Simulation summary

monoclinic CaBiS<sub>3</sub> [C2/m] by r2SCAN -> hole eff. mass (directional harmonic avg.) 0.529 m₀
trigonal MgCdHg<sub>4</sub>Te<sub>6</sub> [P3m1], (0001) biaxial strain, ε = +1.5% by PET-OMat-S (machine-learned potential) -> wavenumber of the lowest-lying optical phonon at the Brillouin zone centre (negative if imaginary) 16.10 cm⁻¹